Simulation summary

crystal  case  method  result
an isolated pair of neutral Co and Hg atoms  lowest electronic state found, positive if the Hg end is positive  scalar-relativistic r²SCAN  electric dipole moment at an internuclear distance of 2.4 Å 0.25 D
gaseous Pd(triaz)2  triaz: 1,3-diisopropyltriazenido  PBE0-D3(BJ)  dipole moment of the molecule, μ 0.16 D; highest occupied molecular orbital (HOMO) energy -5.98 eV; calculated ΔE_HOMO-LUMO 4.93 eV; zero-point vibrational energy 1076.6 kJ mol⁻¹; S° at T = 298 K 674 J/(mol K); harmonic wavenumber of the most intense infrared absorption 1407 1/cm
gaseous TaF2(OH)3  -  PBE0-D3(BJ)  dipole moment of the molecule, μ 3.10 D; highest occupied molecular orbital (HOMO) energy -9.89 eV; calculated ΔE_HOMO-LUMO 8.34 eV; zero-point vibrational energy 115.4 kJ mol⁻¹; S° at T = 298 K 380 J/(mol K); harmonic wavenumber of the most intense infrared absorption 3931 1/cm
gaseous Cr(CO)5(CNMe)  CNMe: methyl isocyanide  PBE0-D3(BJ)  dipole moment of the molecule, μ 5.87 D; highest occupied molecular orbital (HOMO) energy -6.58 eV; calculated ΔE_HOMO-LUMO 5.77 eV; zero-point vibrational energy 239.7 kJ mol⁻¹; S° at T = 298 K 516 J/(mol K); harmonic wavenumber of the most intense infrared absorption 2076 1/cm
isolated system of one neutral argon atom and one neutral rhodium atom  lowest-energy state found, μ > 0 for Rh(δ+) polarity  scalar-relativistic r²SCAN  electric dipole moment at an internuclear distance of 0.25 Å -0.10 D; electric dipole moment at an internuclear distance of 0.3 Å -0.32 D; electric dipole moment at an internuclear distance of 0.35 Å -1.16 D; electric dipole moment at an internuclear distance of 0.4 Å -1.69 D; electric dipole moment at an internuclear distance of 0.45 Å -1.95 D; electric dipole moment at an internuclear distance of 0.5 Å -1.80 D
gaseous SiMeCl3  name: trichloro(methyl)silane  ωB97M-V without VV10//ωB97X-D3(BJ)  permanent dipole moment (PDM) 1.90 D
gaseous SiH2(PH3)  name: dihydrido(phosphine)silicon  ωB97M-V without VV10//ωB97X-D3(BJ)  permanent dipole moment (PDM) 3.60 D
gaseous Os(acac)3  from the crystal with space group P21/c, 4 formula units per primitive cell, hypothetical packing copied from the Ru analogue, an ordered model of a disordered crystal  rev-vdW-DF2  magnitude of the molecular dipole 0.79 D; Os-O bond length (avg.) 2.010 Å
gaseous In(OH)  name: hydroxoindium  ωB97M-V without VV10//ωB97X-D3(BJ)  permanent dipole moment (PDM) 1.96 D
gaseous HfCp2Me  name: bis(cyclopentadienyl)(methyl)hafnium  ωB97M-V without VV10//ωB97X-D3(BJ)  permanent dipole moment (PDM) 1.65 D
gaseous BH2  -  PBE0-D3(BJ)  dipole moment of the molecule, μ 0.50 D; highest occupied molecular orbital (HOMO) energy -6.16 eV; calculated ΔE_HOMO-LUMO 3.82 eV; zero-point vibrational energy 37.8 kJ mol⁻¹; S° at T = 298 K 194 J/(mol K); harmonic wavenumber of the most intense infrared absorption 2755 1/cm
gaseous Ir(CO)3  -  ωB97X-D3(BJ)  electric dipole magnitude 0.44 D
isolated system of one neutral palladium atom and one neutral antimony atom  lowest-energy state found, μ > 0 for Sb(δ+) polarity  scalar-relativistic r²SCAN  electric dipole moment at an internuclear distance of 0.8 Å 1.91 D; electric dipole moment at an internuclear distance of 0.9 Å 0.94 D; electric dipole moment at an internuclear distance of 1 Å 0.34 D; electric dipole moment at an internuclear distance of 1.1 Å 0.48 D; electric dipole moment at an internuclear distance of 1.2 Å 1.36 D; electric dipole moment at an internuclear distance of 1.3 Å 0.88 D
isolated system of one neutral bromine atom and one neutral rubidium atom  lowest-energy state found, μ > 0 for Rb(δ+) polarity  scalar-relativistic r²SCAN  electric dipole moment at an internuclear distance of 0.7 Å 1.11 D; electric dipole moment at an internuclear distance of 0.8 Å 1.16 D; electric dipole moment at an internuclear distance of 0.9 Å 1.15 D; electric dipole moment at an internuclear distance of 1 Å 1.08 D; electric dipole moment at an internuclear distance of 1.1 Å 0.07 D; electric dipole moment at an internuclear distance of 1.2 Å 0.24 D
gaseous Sn(dmae)2  from the crystal with space group Aea2, 2 formula units per primitive cell  rev-vdW-DF2  magnitude of the molecular dipole 0.29 D; lowest harmonic frequency ω_min 41 1/cm; Sn-O bond length (avg.) 2.093 Å; Sn-N bond length (avg.) 2.528 Å
gaseous IrH3  name: iridium trihydride  ωB97M-V without VV10//ωB97X-D3(BJ)  permanent dipole moment (PDM) 2.28 D
gaseous Ga(SiMe3)Cl2  name: dichloro(trimethylsilyl)gallium  ωB97M-V without VV10//ωB97X-D3(BJ)  permanent dipole moment (PDM) 4.64 D
gaseous Hf(CH2SiH2CH2SiH2Cl)Cl3  -  ωB97X-D3(BJ)  electric dipole magnitude 4.57 D
gaseous GaMe(NH3)  name: ammine(methyl)gallium  ωB97M-V without VV10//ωB97X-D3(BJ)  permanent dipole moment (PDM) 3.64 D
gaseous TeClI  -  PBE0-D3(BJ)  dipole moment of the molecule, μ 1.42 D; highest occupied molecular orbital (HOMO) energy -6.49 eV; calculated ΔE_HOMO-LUMO 3.52 eV; zero-point vibrational energy 4.1 kJ mol⁻¹; S° at T = 298 K 328 J/(mol K); harmonic wavenumber of the most intense infrared absorption 374 1/cm
an isolated pair of neutral Ar and Hf atoms  lowest electronic state found, positive if the Hf end is positive  scalar-relativistic r²SCAN  electric dipole moment at an internuclear distance of 2.2 Å -2.83 D; electric dipole moment at an internuclear distance of 2.4 Å -2.79 D; electric dipole moment at an internuclear distance of 2.6 Å -2.10 D; electric dipole moment at an internuclear distance of 2.8 Å -1.69 D; electric dipole moment at an internuclear distance of 3 Å -1.29 D; electric dipole moment at an internuclear distance of 3.25 Å -0.87 D
isolated system of one neutral neon atom and one neutral yttrium atom  lowest-energy state found, μ > 0 for Y(δ+) polarity  scalar-relativistic r²SCAN  electric dipole moment at an internuclear distance of 1.8 Å -1.96 D; electric dipole moment at an internuclear distance of 2 Å -2.31 D; electric dipole moment at an internuclear distance of 2.2 Å -1.74 D; electric dipole moment at an internuclear distance of 2.4 Å -1.53 D; electric dipole moment at an internuclear distance of 2.6 Å -1.30 D; electric dipole moment at an internuclear distance of 2.8 Å -1.05 D
gaseous InC12H27O3, the monomer of In2(OtBu)6  from the crystal with space group P-1, 1 formula unit per primitive cell, an ordered model of a disordered crystal  rev-vdW-DF2  magnitude of the molecular dipole 0.00 D; lowest harmonic frequency ω_min 18 1/cm
gaseous HfF(NMe2)2  name: bis(dimethylamido)fluorohafnium  ωB97M-V without VV10//ωB97X-D3(BJ)  permanent dipole moment (PDM) 2.33 D